Calculated properties

Q: What does DFT-PBEsol give for the band of the symmetric Hf-N stretch of N bonded to two C and Hf (mixed with the rock of CH3 bonded to N; symmetric N-C stretch of CH3 bonded to N; one mode per cell) at the reacting site after the step Mg-O-H* + Hf(NMe2)4 → Mg-O-Hf(NMe2)3* + HNMe2 (earlier: MgCp2 binds at O-H and loses Cp as CpH, then H2O replaces the grafted group's Cp with OH, releasing CpH) on (101) surface of α-cristobalite SiO2 with 4.9 Q³ silanols/nm² (1.6 nm² surface cell) (remark: not checked against measurements; the product may have lower forms)?
A: The out-of-plane IR intensity per cell is 11 km/mol.